Simulation summary

Rh (rhodium metal) (No. 166), (0001) facet, 4.4 Å thick film
functional: r2SCAN+SOC
surface energy per unit area: 2.16 J m⁻²

IrCoPtAl (P4mm), (110) surface, 3.9 Å film
functional: PET-OMat-S (machine-learned potential)
surface energy per unit area: 1.93 J m⁻²

LaPtAlSi₂ (lanthanum platinum aluminum silicide) (No. 107), (1 0 0) facet, 10.9 Å thick film
functional: rev-vdW-DF2
remark: doubtful: it includes the strain energy of another functional's geometry
surface energy per unit area: 1.20 J m⁻²

Sc-Zr-Ru-In compound ScZrRuIn (No. 99), (1 1 0) facet, 6.8 Å thick film
functional: r2SCAN
surface energy per unit area: 1.60 J m⁻²

Mn-Au-Zn compound MnAuZn₂ (No. 119), (1 0 0) facet, 8.0 Å thick film
functional: HSE12s
remark: doubtful: it includes the strain energy of another functional's geometry
surface energy per unit area: 1.03 J m⁻²

Zr-Pt-Ga compound Zr₄PtGa (No. 124), (1 0 1) facet, 4.2 Å thick film
functional: PBEsol
surface energy per unit area: 1.87 J m⁻²

Y-Pd-Zn-Ga compound YPd₂ZnGa₂ (No. 164), (112̄0) facet, 6.4 Å thick film
functional: PBEsol
surface energy per unit area: 1.40 J m⁻²

Nb-Co-Cu compound NbCo₂Cu (No. 225), (1 1 0) facet, 10.2 Å thick film
functional: PET-OMat-S (machine-learned potential)
surface energy per unit area: 2.18 J m⁻²

Ti₂Te (titanium telluride) (No. 12), (0 0 1) facet, 9.4 Å thick film
functional: vdW-DF-C09
remark: doubtful: it includes the strain energy of another functional's geometry
surface energy per unit area: 0.74 J m⁻²

Ti-Mn-Pt-Al compound TiMnPtAl (No. 216), (1 1 0) facet, 8.5 Å thick film
functional: LDA
remark: doubtful: it includes the strain energy of another functional's geometry
surface energy per unit area: 2.73 J m⁻²

Ta2SnO6 (C2/m), (110) surface, 3.5 Å film
functional: MACE-MPA-0 (machine-learned potential)
remark: doubtful: the cell's symmetry or starting geometry may have kept it from a lower structure
surface energy per unit area: 0.60 J m⁻²

Mg-Pt-Pd compound Mg₂Pt₃Pd₈ (No. 2), (0 1 0) facet, 17.7 Å thick film
functional: r2SCAN+SOC
remark: doubtful: it includes the strain energy of another functional's geometry
surface energy per unit area: 1.73 J m⁻²

Ti-Ta-Mn compound Ti₄TaMn (No. 12), (0 1 0) facet, 8.9 Å thick film
functional: r2SCAN
surface energy per unit area: 2.19 J m⁻²

W-Al compound WAl (No. 227), (1 1 1) facet, 10.8 Å thick film
functional: r2SCAN+rVV10
remark: doubtful: it includes the strain energy of another functional's geometry
surface energy per unit area: 2.54 J m⁻²

gamma-MnO2 (C2/m), (001) surface, 19.6 Å film
functional: r2SCAN+rVV10
remark: not the ground state
surface energy per unit area: 1.20 J m⁻²

Ca-Mg-In compound Ca₂MgIn₆ (No. 164), (112̄0) facet, 9.6 Å thick film
functional: PBEsol
surface energy per unit area: 0.73 J m⁻²

Mn-Pd-Au compound Mn₂Pd₃Au₆ (No. 12), (1 0 0) facet, 8.6 Å thick film
functional: optB86b-vdW
remark: doubtful: it includes the strain energy of another functional's geometry
surface energy per unit area: 1.64 J m⁻²

CoPt8 (I4/mmm), (110) surface, 11.7 Å film
functional: r2SCAN
surface energy per unit area: 1.97 J m⁻²

pyroxene SrCoGe₂O₆, (0 0 1) facet, 10.5 Å thick film
functional: PBEsol
surface energy per unit area: 0.88 J m⁻²

Mg-Au-Sn compound Mg₂AuSn (No. 123), (1 1 0) facet, 13.8 Å thick film
functional: MS-B86bl
remark: doubtful: it includes the strain energy of another functional's geometry
surface energy per unit area: 0.73 J m⁻²

Hf₂CrN₃ (hafnium chromium nitride) (No. 71), (0 0 1) facet, 9.2 Å thick film
functional: HSE12s
remark: doubtful: it includes the strain energy of another functional's geometry
surface energy per unit area: 3.01 J m⁻²

Co-Ni-Cu compound Co₂NiCu₃ (No. 156), (112̄0) facet, 7.4 Å thick film
functional: PBEsol
surface energy per unit area: 2.35 J m⁻²

Sc₃SeS₂ (No. 71), (0 0 1) facet, 22.2 Å thick film
functional: LDA (VWN)
remark: doubtful: it includes the strain energy of another functional's geometry
surface energy per unit area: 1.44 J m⁻²

Hg₃ZrSe₂Br₆ (No. 14), (0 0 1) facet, 6.8 Å thick film
functional: PBEsol
surface energy per unit area: 0.23 J m⁻²